{"compound": "LiVTe2 (lithium vanadium telluride)", "space_group": "P-3m1", "method": "DFT (r2SCAN)", "V/N [A^3/atom]": 23}
{"compound": "KFeSiO4", "space_group": "P63", "method": "DFT (PBE)", "V/N [A^3/atom]": 16}